Computed values

| formula | symmetry | method | result |
|---|---|---|---|
| Na3SbSe3 | P213, cubic | r²SCAN+rVV10 shifted to the HSE06 gap | threshold energy for direct absorption of 10 per micrometer 2.80 eV; α_dir(589 nm) 0.00 per μm; ideal solar conversion efficiency of a 0.5 micron thick PV cell without phonon-assisted absorption 7.1 % |
| K2LaBiS4 | P2/m, monoclinic | r²SCAN+SOC | valence-band spin-splitting energy 0.00 meV; coefficient α of the SOC-induced valence-band spin splitting 0.00 eV Å; spin-splitting energy ΔE (CB) 0.00 meV; conduction-band spin-splitting coefficient α 0.00 eV Å |
| NbNi4Al3 | R-3m, rhombohedral | r²SCAN | compression modulus 184 GPa |
| GaAl3Sb4 | P-43m, cubic | r²SCAN+rVV10 | m_e* 0.14 m₀ |
| Fe2VSn | Fm-3m, cubic | r²SCAN | unscreened free-electron (Drude) plasma energy 3.55 eV; lowest bulk plasmon energy 19.34 eV; solar absorptance of an opaque sample 43 %; light transmittance τ_v of a 10 nm layer 18 %; mean interband ε″ (800–2500 nm) 31 |
| K2SnF8 | C2/m, monoclinic | r²SCAN shifted to the HSE06 gap | long-wavelength limit of the optical refractive index n_∞ 1.37; high-frequency dielectric constant 1.89; n at 589 nm 1.38; long-wavelength refractive-index anisotropy 0.092; birefringence (λ = 589 nm) 0.099; Abbe number 78 |
| wollastonite-2M (CaSiO3) | - | r²SCAN shifted to the HSE06 gap | threshold energy for direct absorption of 1 per micrometer 7.22 eV; theoretical absorption threshold measured from the band-gap energy 0.52 eV; threshold energy for direct absorption of 10 per micrometer 8.16 eV; α_dir(589 nm) 0.00 per μm; ideal solar conversion efficiency of a 0.5 micron thick PV cell without phonon-assisted absorption 0.0 % |
| Ag3PdCl8 | R-3m | r²SCAN+rVV10 | V/N 24 Å³ per atom |
| K2Li2NpTe4 | C2/m, monoclinic | r²SCAN+rVV10 | E_f -1.2 eV per atom |
| Ba2Cu2FeF11 | P32, trigonal | HSE06 | largest absolute integrated magnetization in any Fe atomic sphere 4.08 μ_B; largest absolute integrated magnetization in any Cu atomic sphere 0.82 μ_B; largest absolute integrated magnetization in any F atomic sphere 0.11 μ_B |
| MoNiB2 | P21/m, monoclinic | r²SCAN | interband imaginary permittivity ε″ at 0.5 eV 31; interband imaginary permittivity ε″ at 0.75 eV 33; interband imaginary permittivity ε″ at 1 eV 30; interband imaginary permittivity ε″ at 1.25 eV 29; interband imaginary permittivity ε″ at 1.5 eV 29; interband imaginary permittivity ε″ at 2 eV 24 |
| ScZr4Zn | P4/mmm, tetragonal | r²SCAN | Bader volume averaged over Sc sites 15.7 Å^3; Bader volume averaged over Zr sites 23.6 Å^3; Bader volume averaged over Zn sites 21.1 Å^3 |
| Eu2CdZn | P4/mmm, tetragonal | r²SCAN | real part of the dielectric function at 633 nm -3.1; ε_2 at 633 nm 10 |
| Li2LaCeF8 | I-4, tetragonal | HSE06 | theoretical smallest valence-to-conduction band separation at the same k-point 4.87 eV |
| YPd6Ga4 | P-6m2, hexagonal | r²SCAN | Bader volume averaged over Y sites 15.8 Å^3; Bader volume averaged over Pd sites 18.3 Å^3; Bader volume averaged over Ga sites 13.2 Å^3 |
| Pr6N3S4Br | Pnma, orthorhombic | r²SCAN | Bader volume averaged over Pr sites 20.1 Å^3; Bader volume averaged over N sites 18.6 Å^3; Bader volume averaged over S sites 29.1 Å^3; Bader volume averaged over Br sites 33.1 Å^3 |
| Y2MgRu | Pnma, orthorhombic | r²SCAN | unscreened free-electron (Drude) plasma energy 2.31 eV; lowest unscreened intraband plasma energy over electric-field directions 2.07 eV; lowest bulk plasmon energy 11.09 eV; −ε′/ε″ (633 nm) 0.10; solar absorptance of an opaque sample 41 %; light transmittance τ_v of a 10 nm layer 23 % |
| Au3Ga2Bi | Pmmn, orthorhombic | r²SCAN | average Au Bader charge -0.64 e; average Ga Bader charge 0.65 e; average Bi Bader charge 0.60 e |
| Hf4AgAuN2 | Amm2 | r²SCAN | principal component of the electric field gradient at the silver site 12.5 ×10²¹ V/m²; (V_xx − V_yy)/V_zz at the Ag site 0.07 |
| SrIr2GeSi | I4mm | r²SCAN | V/N 18 Å³ per atom |
| Ga7Te10 | R32, rhombohedral | r²SCAN+SOC | r2SCAN band gap with spin-orbit coupling 1.06 eV |
| Nb5Pt3O | P63/mcm, hexagonal | r²SCAN | elastic shear modulus 71.8 GPa; modulus of elasticity 196 GPa; Poisson ratio 0.37; ρ_calc 12.7 g/cm^3; bulk modulus 247 GPa; universal anisotropy index (5G_V/G_R + K_V/K_R − 6) 0.38 |
| Y2Ir4SnGe3 | P-4m2, tetragonal | r²SCAN | mean interband ε″ (800–2500 nm) 32 |
| Ba3AlN3 | P63/m, hexagonal | r²SCAN | E above hull 79 meV per atom; cohesion energy 4.31 eV per atom; ρ_calc 4.92 g/cm^3 |